Computed values

cubic molybdenum oxide (MoO2) (Fm-3m) by hybrid DFT (HSE06) → net moment 0.67 μB/atom
trigonal cobalt platinum oxide (CoPt2O6) (P-31m) by DFT-PBEsol → net moment 0.44 μB/atom
rhombohedral Ti-Co-Pd compound Ti4Co3Pd(11-20) (R-3m), film thickness 8.5 Å by DFT (r2SCAN) (remark: doubtful) → net moment 0.11 μB/atom
tetragonal strontium manganese nickel germanide (SrMnNiGe2) (I-4m2), (100) surface, film thickness 4.1 Å by DFT-PBEsol → net moment 0.73 μB/atom
Pt2Ni3 (I4/mmm), (110) surface, 5.7 Å film by HSEsol (remark: doubtful: the cells may be in different spin or electronic states, so their differences needn't come from the stated change) → net moment 0.77 μB/atom
tetragonal cobalt vanadium germanide (Co2VGe2) (I4/mmm) by HISS (remark: doubtful: the cells may be in different spin or electronic states, so their differences needn't come from the stated change) → net moment 0.60 μB/atom
monoclinic CuGeO3 (C2/m), two-dimensional structure, layer count 2 by DFT (r2SCAN) (remark: not the ground state) → net moment 0.20 μB/atom
Pt2Ni (I4/mmm), (100) surface, 6.8 Å film by hybrid DFT (HSE06) → net moment 0.69 μB/atom
monoclinic tin tantalum vanadium sulfide (SnTaVS6) (Cm), two-dimensional structure, 1-layer by MS-B86bl → net moment 0.22 μB/atom
Fe-Pt compound Fe2Pt, (001)-oriented film, ~11 Å thick, outermost Fe replaced by Cu by DFT (LDA) → net moment 1.53 μB/atom
tetragonal Co-Pt compound Co4Pt (I4/m) by hybrid DFT (HSE06) → net moment 1.71 μB/atom
hexagonal iron silicide (Fe3Si) (P63/mmc), (0001) surface, film thickness 8.1 Å by DFT (r2SCAN) → net moment 1.90 μB/atom
FeAs, (001) film, about 9 Å thick, with Sb for the outermost As by DFT (r2SCAN) → net moment 0.99 μB/atom
tetragonal Pt-Ni-Cu compound Pt2NiCu3(001) (I41/amd), film thickness 5.5 Å by optPBE-vdW (remark: doubtful) → net moment 0.16 μB/atom
tetragonal Fe-Co-Ni-Pt compound FeCoNi2Pt4 (I4/mmm) by DFT (r2SCAN) → net moment 1.10 μB/atom
monoclinic iron nickel selenide (FeNiSe4) (P21/c), (010) surface, film thickness 11.6 Å by DFT (LDA) → net moment 0.00 μB/atom